First-principles data

InGaZnO4 (amorphous, quench rate = 270 K/ps), In atom (bonded to 6 O; 3.85 Å from the defect) at an O vacancy holding one H (charge +1; as H on metal; the missing O was bonded to 1 In and 3 Zn; nearest metals Zn at 1.9 Å, Zn at 2.3 Å, In at 2.6 Å, Zn at 2.9 Å and Ga at 3.2 Å) by LAK on r²SCAN geometries (remark: such values missed their lab check, which had only other elements; a learned potential made the glass; includes a lasting rearrangement of the glass) -> C_Q(¹¹⁵In) 249 MHz